Computed values

ordered InP0.25As0.75 (Amm2) | PET-MAD-S 1.6 (machine-learned potential) | energy relative to the ordered Pmm2 structure 1.782 meV per atom
ordered In0.5Ga0.5As0.5Sb0.5 (Pm) | DFT (r2SCAN) | energy relative to the ordered Pmm2 structure 4.322 meV per atom
ordered Ga0.75Al0.25As0.25P0.5Sb0.25 (Aem2) | DFT-LDA (remark: doubtful: it includes the strain energy of another functional's geometry) | energy relative to the ordered Pmm2 structure -12.68 meV per atom
ordered Mg0.25Hg0.5Zn0.25Se (P-4m2) | DFT (PBE) (remark: doubtful: it includes the strain energy of another functional's geometry) | energy relative to the ordered Pmm2 structure -0.080 meV per atom
ordered BaHf0.5Ti0.5O3 (P4/mmm) | DFT (PBE) (remark: doubtful: it includes the strain energy of another functional's geometry) | energy relative to the ordered Pmm2 structure 6.808 meV per atom
BaSrTi2O6 (Amm2) | MACE-MPA-0 (machine-learned potential) | energy relative to the ordered Pmm2 structure 3.846 meV per atom
WMo3N2 (P-4m2), P-4m2 order with 50% unlike pairs | DFT (PBE) (remark: doubtful: it includes the strain energy of another functional's geometry) | energy relative to the ordered Pmm2 structure -1.404 meV per atom
ordered MoS1.5Se0.5 (Pmn21) | r2SCAN+rVV10 (remark: doubtful: it includes the strain energy of another functional's geometry) | energy relative to the ordered Pmm2 structure -2.275 meV per atom
ordered MgS0.25Se0.25Te0.5 (Pm) | DFT-LDA | energy relative to the ordered Pmm2 structure -14.28 meV per atom
ordered In0.25Ga0.25Al0.5N (P1) | DFT-LDA (remark: doubtful: it includes the strain energy of another functional's geometry) | energy relative to the ordered Pmm2 structure 1.109 meV per atom
W2S3Se (Pmn21) | GFN1-xTB (tight binding) (remark: doubtful: it relaxed to a cell whose proportions differ from the given one's by over 8%) | energy relative to the ordered Pmm2 structure -0.272 meV per atom
Pb2ZrSnO6 (Amm2) | DFT (r2SCAN) | energy relative to the ordered Pmm2 structure -8.404 meV per atom
ordered Cd0.5Zn0.5Se0.5Te0.5 (Ima2) | SevenNet-0 (machine-learned potential) | energy relative to the ordered Pmm2 structure 2.115 meV per atom
GaAlPBi (Pm) | DFT (PBE) | energy relative to the ordered Pmm2 structure 16.47 meV per atom
AgCd2AlTe4 (P1) | DFT (PBEsol) | energy relative to the ordered Pmm2 structure -8.616 meV per atom
ScBa2TaO6 (P4/mmm), P4/mmm ordered phase, 33% dissimilar pairs | DFT (PBE) | energy relative to the ordered Pmm2 structure 0.502 meV per atom
Ga3AlSb4 (Fmm2) | SevenNet-l3i5 (machine-learned potential) | energy relative to the ordered Pmm2 structure -0.268 meV per atom
Pb2SSe (Imma) | DFT-LDA (remark: doubtful: it includes the strain energy of another functional's geometry) | energy relative to the ordered Pmm2 structure -8.012 meV per atom
ordered PbS0.25Se0.75 (I4/mmm) | DFT (r2SCAN) (remark: doubtful: the cells may differ in a second way, such as a distortion that only some of them made, so their differences needn't come from the stated change) | energy relative to the ordered Pmm2 structure 0.434 meV per atom